{"formula": "LiEu2Ge3", "sg": "Pnnm, orthorhombic", "xc": "r2SCAN meta-GGA", "interband part of Im ε(ω) at a photon energy of 0.5 eV": 26, "interband part of Im ε(ω) at a photon energy of 0.75 eV": 16, "interband part of Im ε(ω) at a photon energy of 1 eV": 14, "interband part of Im ε(ω) at a photon energy of 1.25 eV": 13, "interband part of Im ε(ω) at a photon energy of 1.5 eV": 12, "interband part of Im ε(ω) at a photon energy of 2 eV": 12}
{"formula": "Hf3Fe4Ge2Si2", "sg": "Immm, orthorhombic", "xc": "r2SCAN meta-GGA", "EFG tensor eigenvalue Vzz for Fe [×10²¹ V/m²]": -4.54, "quadrupole asymmetry parameter for iron": 0.31, "EFG tensor eigenvalue Vzz for Ge [×10²¹ V/m²]": 7.94, "quadrupole asymmetry parameter for germanium": 0.50, "unsigned quadrupole coupling constant (QCC) of Ge [MHz]": 37.6, "highest NQR transition frequency for Ge [MHz]": 6.14}